Calculated properties

## Pb3S4Zn (R-3m)
PBE results
theoretical band gap: 0.33 eV

## Ga2Ge2Te5 (P-3m1), +1.6% (0001) biaxial strain
rev-vdW-DF2 results
theoretical band gap: 0.00 eV